{"formula": "Li2ScHO2", "sg": "P-3m1", "xc": "HSE", "computed min. direct gap [eV]": 4.95}
{"formula": "MgZnSb2", "sg": "Pca21", "xc": "r²SCAN", "ΔE_f [eV/atom]": -0.2}